First-principles data

We ran r2SCAN on Sn3TiS8 (R-3m, No. 166) (-2% biaxial strain in the (11-20) plane) and found that its E(ε) − E(0) is 6.197 meV/atom and its mean in-plane normal stress in the tension-positive convention is -2.108 GPa.
When Zn4Pb3Se7 (Cm, No. 8) is calculated with WC (remark: doubtful: it includes the strain energy of another functional's geometry), the E_form is -0.43 eV per atom.